Simulation summary

Mo6RuNi (space group Pm-3, #200), substitutional platinum impurity at the nickel site, site fraction 1/4
functional: GGA-PBEsol
lattice constant a: 4.896 Å
mean dopant-site bond length (CN = 12): 2.790 Å
ΔV/V (per-atom volumes): 0.892 %

NbW3Se2S6 (space group Pm, #6)
functional: r²SCAN
remark: doubtful: it includes the strain energy of another functional's geometry
ΔEf: -0.77 eV/atom

BaNi2Bi2O8 (space group R-3, #148)
functional: GGA-PBEsol
atomic volume: 16.0 Å³/atom

Ga3PAsSb (space group P3m1, #156), neutral arsenic on the phosphorus site, 24 atoms per supercell
functional: DFT-LDA
D(E) averaged from about 0.4 eV below to about 0.4 eV above EF: 0.048 states/eV per atom

Bi4Sb4S6Te5Se (space group Pm)
functional: PBE+D3
atomic volume: 28.9 Å³/atom

hafnium dioxide (space group P42/nmc, #137)
functional: PBE+U
calculated bandgap: 4.68 eV
experimental value: HfO2 (phase not stated): band gap 6.0 eV

Ga5P2N2As (space group Cm, #8)
functional: r2SCAN+D3(BJ)
calculated bandgap: 0.00 eV

WSSe (space group R3m, #160), sheet, thickness of 2 layers
functional: MS2
remark: doubtful
ionization energy: 5.78 eV